Computed values

crystal & space group & functional & result \\
\hline
Rh3 Sn1 & Pm-3m & DFT-r2SCAN & G 72.1 GPa; elastic modulus 195 GPa; Poisson ratio (ν) 0.35; mass density 11.8 g/cm3; B 223 GPa; universal elastic anisotropy (A_U) 2.2 \\
Bi2 Cu1 S5 Sc1 & Cmc21 & DFT-r2SCAN & bulk modulus 26 GPa \\
C14H18N4O3 & P-1 & r2SCAN with spin–orbit coupling & VB spin splitting 0.00 meV; linear-in-k valence-band spin-splitting parameter 0.00 eV Å; SOC-induced conduction-band spin splitting 0.00 meV; k-linear conduction-band spin-splitting coefficient 0.00 eV Å \\
Cs3CuSn4 & Pmmn & DFT-r2SCAN & EFG tensor eigenvalue V_zz for Cu -6.76 ×10²¹ V/m²; EFG asymmetry parameter η at the Cu site 0.12; Cu quadrupolar coupling constant C_Q (absolute value) 36.0 MHz; maximum copper nuclear quadrupole resonance (NQR) frequency 18.0 MHz \\
Mg2 P2 Se6 & R-3 & r2SCAN+rVV10 & average Bader charge of Mg 1.67 e; average Bader charge of P 0.42 e; average Bader charge of Se -0.70 e \\
B1 Ge1 Li1 O4 & I-4 & DFT-r2SCAN & Ge quadrupolar coupling constant C_Q (absolute value) 14.0 MHz; maximum germanium nuclear quadrupole resonance (NQR) frequency 2.33 MHz; EFG tensor eigenvalue V_zz for B -0.037 ×10²¹ V/m²; EFG asymmetry parameter η at the B site 0.00; B quadrupolar coupling constant C_Q (absolute value) 0.036 MHz; maximum boron nuclear quadrupole resonance (NQR) frequency 0.018 MHz \\
K3RhO4 & P-1 & DFT-r2SCAN & EFG tensor eigenvalue V_zz for Rh -31.4 ×10²¹ V/m²; EFG asymmetry parameter η at the Rh site 0.15 \\
F4 Mn1 Sr1 & Cmc21 & r2SCAN+U shifted to the HSE06 gap & refractive index along the a axis at 589 nm 1.50; refractive index n_b at 589 nm 1.48; refractive index at 589 nm for light polarized along c 1.49 \\
Co2 Ga3 Ir1 Zr3 & P-62m & DFT-r2SCAN & D(E_F) 0.61 per eV per atom \\
Ac2 Cs1 O5 Pt1 & P4/mbm & DFT-r2SCAN & average Bader charge of Cs 0.81 e; average Bader charge of Pt 1.03 e; average Bader charge of Ac 2.25 e; average Bader charge of O -1.27 e \\
Nb2 Pt3 & Immm & DFT-r2SCAN & EFG tensor eigenvalue V_zz for Nb 2.55 ×10²¹ V/m²; EFG asymmetry parameter η at the Nb site 0.44; Nb quadrupolar coupling constant C_Q (absolute value) 19.8 MHz; maximum niobium nuclear quadrupole resonance (NQR) frequency 3.24 MHz \\
Nd3 Rb4 Se8 Sm1 & R-3m & r2SCAN+rVV10 & effective mass of electrons 0.57 m₀ \\
LaP7 & P21/c & r2SCAN with spin–orbit coupling & VB spin splitting 0.00 meV; linear-in-k valence-band spin-splitting parameter 0.00 eV Å; SOC-induced conduction-band spin splitting 0.00 meV; k-linear conduction-band spin-splitting coefficient 0.00 eV Å \\
C10H19NO & P21 & r2SCAN+rVV10 & N 2p orbital occupancy per atom 3.8; N 2p-band center vs. VBM (occupied states) -4.75 eV \\
La2Zn6In & P-3m1 & DFT-r2SCAN & Zn quadrupolar coupling constant C_Q (absolute value) 6.86 MHz; maximum zinc nuclear quadrupole resonance (NQR) frequency 1.91 MHz; EFG tensor eigenvalue V_zz for In 6.66 ×10²¹ V/m²; EFG asymmetry parameter η at the In site 0.00; In quadrupolar coupling constant C_Q (absolute value) 124 MHz; maximum indium nuclear quadrupole resonance (NQR) frequency 20.7 MHz \\
Au1 La1 Pd1 Si2 & I-4m2 & DFT-r2SCAN & La 5d projected DOS at the Fermi level (states/eV per La atom) 0.48; La 4f projected DOS at the Fermi level (states/eV per La atom) 0.084; Pd 4d projected DOS at the Fermi level (states/eV per Pd atom) 0.24; Au 5d projected DOS at the Fermi level (states/eV per Au atom) 0.10; Si 3p projected DOS at the Fermi level (states/eV per Si atom) 0.30 \\